First-principles data

CaGeIn4O8 in #160; SevenNet-l3i5 (machine-learned potential); volume: 14.5 Å³/atom
ZrTi3S8 in R-3m; GFN1-xTB (tight binding); volume: 19.7 Å³/atom